rev-vdW-DF2 predicts that Ta(NMe2)5 adsorbed on bare NiSi(010), in the setting Pnma, whose b is the shortest axis (coverage 0.44 per nm², intact) (remark: the thin slab distorts; the surface is metastable, as it has a lower form; at best metastable, as a reacted form is lower in r2SCAN+rVV10) has a shortest interfacial N-Si bond, adsorbate N to substrate Si of 2.02 Å.